Compound; Space group; System; Functional; Remark; Result
Ba3In2O3Se3; Imm2; -; MACE-MPA-0 (machine-learned potential); -; lowest zone-center optical phonon frequency (negative if imaginary) -119.1 1/cm
CO2; P3221; -; DFT-PBEsol; -; "lowest zone-center optical phonon frequency (negative if imaginary) 197.7 1/cm; mean clamped-ion dielectric constant 3.485"
Pb2 S1 Se1; #166; ε_biax = +1.5% in the (0001) plane, all other strains zero; DFT-PBEsol; -; lowest zone-center optical phonon frequency (negative if imaginary) 36.15 1/cm
Ag3Sn intermetallic; #221; in the Pt3Sn lattice; DFT-PBEsol; -; lowest zone-center optical phonon frequency (negative if imaginary) 125.1 1/cm
PbFCl-type lanthanum fluorosulfide; -; -; DFT-PBEsol; -; lowest zone-center optical phonon frequency (negative if imaginary) 90.04 1/cm
MgFeO2; P4/mmm; -; PET-OMat-S (machine-learned potential); -; lowest zone-center optical phonon frequency (negative if imaginary) -247.3 1/cm
Al5InN6; P31m; +3% biaxial strain in the (0001) plane; DFT-PBE; -; lowest zone-center optical phonon frequency (negative if imaginary) 169.1 1/cm
Hg1 S2 Se1 Zn2; #8; -; DFT-r2SCAN; -; lowest zone-center optical phonon frequency (negative if imaginary) 36.70 1/cm
tantalum niobium carbide (TaNbC2); #166; -; PET-MAD-S 1.6 (machine-learned potential); -; lowest zone-center optical phonon frequency (negative if imaginary) 79.51 1/cm
copper zinc arsenide (CuZn4As3); #187; -; MACE-MPA-0 (machine-learned potential); doubtful: it relaxed to a cell whose proportions differ from the given one's by over 8%; lowest zone-center optical phonon frequency (negative if imaginary) -65.33 1/cm
Al2 As1 Sb1; #115; -; DFT-PBE; -; lowest zone-center optical phonon frequency (negative if imaginary) 78.49 1/cm
Ge1 O12 Si2 Sn3; #3; under 5 GPa; DFT-PBE; -; lowest zone-center optical phonon frequency (negative if imaginary) 56.92 1/cm
Be2 Hg1 S2 Se1; #44; -; SevenNet-0+D3(BJ) (machine-learned potential); -; lowest zone-center optical phonon frequency (negative if imaginary) 56.52 1/cm
Ta3V3GaGe; R3; -; PET-MAD-S 1.6 (machine-learned potential); -; lowest zone-center optical phonon frequency (negative if imaginary) 100.4 1/cm
Se1 Te1 Zn2; #156; ε_biax = +1.5% in the (11-20) plane, all other strains zero; PET-OMat-S (machine-learned potential); -; lowest zone-center optical phonon frequency (negative if imaginary) 44.68 1/cm
cobalt sulfate; #63; under 3 GPa; DFT-PBE; -; lowest zone-center optical phonon frequency (negative if imaginary) 108.5 1/cm